The point defect Ta_Bi in BiSbTe3 in P2/m, #10 (ordered phase of the alloy) was studied in r2SCAN+rVV10, where its distance between Ta and its nearest neighbor Te in the +2 charge state equals 2.79 Å, its Ta off-site displacement, q = +2 equals 0.20 Å, its distance between Ta and its nearest neighbor Te in the +1 charge state equals 2.78 Å, its Ta off-site displacement, q = +1 equals 0.19 Å, its distance between Ta and its nearest neighbor Te in the 0 charge state equals 2.79 Å and its Ta off-site displacement, q = 0 equals 0.16 Å.

Within DD-RSH-CAM, interstitial Ta in rhombohedral Sb2Te3 in R-3m (remark: this charge state isn't settled) is found to have a distance between Ta and its nearest neighbor Te in the +3 charge state of 2.66 Å, a distance between Ta and its nearest neighbor Te in the +2 charge state of 2.73 Å and a distance between Ta and its nearest neighbor Sb in the 0 charge state of 2.71 Å.